ZnSn₂PbSe₃S (No. 1) / LDA (remark: doubtful: it includes the strain energy of another functional's geometry) / mixing enthalpy with respect to Cm PbSn₂ZnS₄ and Cm PbSn₂ZnSe₄: 11.40 meV per atom
Zn₂Sn₄Pb₂SeS₇ (No. 1) / r²SCAN (remark: doubtful: it includes the strain energy of another functional's geometry) / mixing enthalpy with respect to Cm PbSn₂ZnS₄ and Cm PbSn₂ZnSe₄: -0.289 meV per atom